First-principles data

[vdW-DF-cx] Cu5PdSn2 in I4/mmm (remark: doubtful: it includes the strain energy of another functional's geometry): energy of mixing from Pd3Sn and Cu3Sn in the Pm-3m structure = -10.86 meV/atom
[vdW-DF-cx] CuPd2Sn in P4/mmm (remark: doubtful: it includes the strain energy of another functional's geometry): energy of mixing from Pd3Sn and Cu3Sn in the Pm-3m structure = -41.43 meV/atom